crystal, symmetry, case, theory, remark, surface formation energy [J/m²]
niobium disulphide, "I41/amd, No. 141", "(001) surface plane, film thickness 11.9 Å", PET-MAD-S 1.6 (machine-learned potential), -, 0.69
Ti2SnGeO8, "Immm, No. 71", "(010) surface plane, film thickness 9.8 Å", DFT-PBE, doubtful: it includes the strain energy of another functional's geometry, 0.98
sodium zinc antimonide, "P4/nmm, No. 129", "(100) surface plane, film thickness 6.6 Å", DFT-PBEsol, -, 0.45
hafnium germanate, "I41/a, No. 88", "(001) surface plane, film thickness 10.6 Å", DFT-PBE, -, 0.93